[r²SCAN] Sr2AlO3Br (P2_1/c): formation energy from the elements = -3.04 eV per atom
[r²SCAN+rVV10] Hg3Zn2Se4S (Imm2): density = 7.04 g/cm3, formation energy with respect to competing phases = 59 meV/atom, E_coh per atom = 2.40 eV per atom
[HSE] CuIn3Sb2Te2 (P-4m2): calculated bandgap = 0.56 eV
[r²SCAN] Fe8Ga7BTe8O48(10-11) surface (P3) (remark: may be polar): surface energy σ = 0.98 J/m^2
[r²SCAN] TaMo7 (Immm): density = 11.13 g/cm3, formation energy with respect to competing phases = 3 meV/atom, E_coh per atom = 5.99 eV per atom, density of states at the Fermi energy = 0.47 per eV per atom
[r²SCAN] 10H-ZnS (remark: no self-trapped carrier was found): EST (hole) = 0.00 eV
[r²SCAN+rVV10] In4As3Te (I-42m): equilibrium crystal shape (ECS) elongation = 1.12, Wulff shape flatness = 1, Wulff area fraction of the main facet family = 37 %, weighted surface energy γ̄ (Wulff shape) = 0.43 J/m^2, formation energy of a 5 nm nanoparticle = -0.165 eV per atom, sphericity of the equilibrium crystal shape = 0.94
[r²SCAN] Mn11Ge8 (Pnma): bulk modulus B = 81 GPa
[r²SCAN] HfTi2N (C2/m): mean atomic volume = 15.1 A^3/atom
[r²SCAN] Ni5Pd (Cmmm): bulk modulus B = 208 GPa
[r²SCAN (on a learned potential's structures, which DFT didn't relax again where its forces were small, with any size correction from that potential's own relaxations)] Ba2CaWO6 (I4/m) (remark: here with no correction for the supercell's size): lowest energy barrier for long-range migration of interstitial Cu = 1.093 eV
[r²SCAN] NdIr2Zn9(101) surface (I4_1/amd): surface energy σ = 1.28 J/m^2
[r²SCAN] InNbTeO5(TeO3) (Pca2_1): bulk modulus B = 77 GPa
[r²SCANh] Ag8MgAs7Se16 (P-1): net spin moment = 0.00 μB/atom
[r²SCAN+U+rVV10] Rb2LiMoCl6 (Fm-3m): formation energy from the elements = -1.90 eV per atom
[r²SCAN] InTaSe2(0001) surface (P-6m2) (remark: on the In side of (0001), next to In): ΔE‡_diss(H2O*, r²SCAN) = 1.37 eV, dissociative adsorption barrier of gas-phase H2O (r2SCAN) = 1.24 eV, r2SCAN dissociative adsorption energy of H2O (adjacent fragments) = 0.41 eV, TS energy for H2O bond scission calculated with the r2SCAN meta-GGA = 1.241 eV
[the study of adsorption in HSE06+D4 (starting from r²SCAN's structures)] K3Au5In(101) surface (Imma): adsorption energy ΔE_H calculated with HSE06+D4 = -0.59 eV
[r²SCAN] MgIn7Si4F24 (P-43m): net spin moment = 0.00 μB/atom
[r²SCAN+rVV10] Mn2Ni (Pnma): shear modulus G = 74 GPa, Young's modulus = 185 GPa
[r²SCAN] KAg9Zn2 (I4_1/amd): formation energy from the elements = 0.00 eV per atom
[the study of a defect in DD-RSH-CAM (in r²SCAN's lattice)] ordered Cd0.25Zn0.75Se (P-43m), F in an interstitial position: EC − ED (DD-RSH-CAM) = 2.08 eV, DD-RSH-CAM acceptor ionisation energy of the defect, measured from the valence band edge = 0.63 eV, DD-RSH-CAM energy separation between the deepest defect level and the nearer of the VBM and CBM = 0.63 eV
[r²SCAN+rVV10] Na5YO4 (Pbca): bulk modulus B = 53 GPa
[r²SCAN+rVV10] ZrGeTe (P4/nmm): weighted surface energy γ̄ (Wulff shape) = 0.55 J/m^2, Wulff area fraction of the main facet family = 68 %, Wulff shape flatness = 4.719, equilibrium crystal shape (ECS) elongation = 1, sphericity of the equilibrium crystal shape = 0.64, formation energy of a 5 nm nanoparticle = -0.771 eV per atom
[r²SCAN+rVV10] La2MgAl3(0001) surface (R-3m): vacuum work function = 2.99 eV
[r²SCAN+rVV10] alpha-As4S4(210) surface: surface energy σ = 0.19 J/m^2
[r²SCAN] Ti8Hg4CN3(10-10) surface (P-3m1): vacuum work function = 4.01 eV
[HSE] LaTiSbO6 (P312): calculated direct band gap = 4.83 eV
[r²SCAN+rVV10] PtTe7Se32(111) surface (P1): surface energy σ = 0.25 J/m^2
[r²SCAN+U with independent particles and HSE06's gap, where absorption reaches 1 per μm] spinel CoFe2O4 (Fd-3m), gap: HSE06, wavelength: 589, thickness: 500 (remark: by direct transitions alone, 1.10 eV above the indirect gap): threshold energy hν for an absorption coefficient of 1 per micron = 2.80 eV
[r²SCAN] ThCu2Ga2 (P4/nmm): shear modulus G = 57 GPa, Young's modulus = 147 GPa
[r²SCAN+rVV10] NaInCl4 (C2/m), (51-1) surface: surface energy σ = 0.21 J/m^2
[r²SCAN] Li2PdGa (F-43m), H in an interstitial position: binding energy (BE) of one additional H atom = -0.29 eV, lattice volume expansion due to a single hydrogen interstitial = 3.1 Å3, Δμ_tot of the cell upon incorporation of a single H atom = 0.00 Bohr magnetons